Computed values

Calculations on SiH2OCH(CH2N(CH3)2)(CH3)* on Ni(111) with r2SCAN+rVV10//rev-vdW-DF2 (remark: the same calculation in rev-vdW-DF2 missed its lab check) yield a formation energy referenced to gas-phase CH4, NH3, H2O, SiH4 and H2 of 1.71 eV.
With r2SCAN+rVV10//rev-vdW-DF2, we obtain for CH3Br* dissociation to CH3* + Br* over Si-terminated TiSi(210) (lattice constants b < c < a) (remark: the same calculation in rev-vdW-DF2 missed its lab check) an Ea from the adsorbed reactant of 0.88 eV and a transition-state energy referenced to the vapour-phase reactant of 0.04 eV.
With HSE06 on r2SCAN+rVV10 geometries, we obtain for a slab model of the orthorhombic Pca21 ZrO2 (001) surface (free-standing, 6 cation layers) (bulk P ∥ c, 3 H2O/face taken up in a 27 Å² cell, P+ and P− faces as cut) (remark: not checked against measurements) an energy of the parent bulk crystal relative to the bulk monoclinic (P21/c) phase of 62.7 meV per cation.
With r2SCAN + T-matrix and Boltzmann transport, we obtain for As_O in α-aluminum(III) oxide (#167) (charge state -1, free-carrier scattering neglected, defect concentration 1 × 10²⁰ cm⁻³) (remark: this method missed its lab check on dopants that give free carriers; the defect's scattering is probably a little low) an average phonon-defect scattering rate at 2 THz of 3.5 ns⁻¹, an average phonon-defect scattering rate at 3 THz of 55 ns⁻¹, an average phonon-defect scattering rate at 4 THz of 150 ns⁻¹, an average phonon-defect scattering rate at 6 THz of 330 ns⁻¹, an average phonon-defect scattering rate at 8 THz of 230 ns⁻¹ and an average phonon-defect scattering rate at 12 THz of 250 ns⁻¹.
Calculations on polar orthorhombic (Pca21) ZrO2 with Ti on 25% of the cation sites (unstressed, one Zr24Ti8O64 SQS, uniform polarization inversion, SA-type oxygen displacement across the cation planes, Pbcm structure on the path) with r2SCAN+rVV10 yield a mean displacement of the anion sublattice relative to the cation sublattice of 0.807 Å and an effective anion charge averaged over the switching path of -2.04 e.
With rev-vdW-DF2, we obtain for AlCl3 on Ru(0001) bearing a (2×2) quarter layer of O at hcp sites (0.99 intact molecules per nm²) (remark: not checked against measurements; counts from the monomer, though the vapour can be largely dimers) an E_slab+ads − E_slab − E_ads,free of -2.20 eV.
Calculations on the reaction H2* + F* → HF* + H* on Si-terminated C54-TiSi2(111) with harmonic transition-state theory on optB88-vdW//rev-vdW-DF2 (remark: the same calculation in rev-vdW-DF2 missed its lab check on barriers; DFT didn't follow the whole path) yield a log10 of the forward rate coefficient in s⁻¹ per surface site at 200 °C, for unit coverages of the reactants of -3.3, a log10 of the forward rate coefficient in s⁻¹ per surface site at 300 °C, for unit coverages of the reactants of -1.2, a log10 of the forward rate coefficient in s⁻¹ per surface site at 400 °C, for unit coverages of the reactants of 0.3 and a log10(k_rev/s⁻¹) at 300 °C, per site at unit coverages of 8.6.
Calculations on the gas-phase reaction Mo(thd)3 → Mo(thd)2 + thd (thd: 2,2,6,6-tetramethyl-3,5-heptanedionato) with a collision-limit estimate on ωB97M(2)//PBE0-D3(BJ) (remark: not checked against measurements) yield a log10 of an upper bound on the high-pressure rate constant in s⁻¹ at 200 °C of -26.4, a log10 of an upper bound on the high-pressure rate constant in s⁻¹ at 300 °C of -18.0 and a log10 of an upper bound on the high-pressure rate constant in s⁻¹ at 400 °C of -12.0.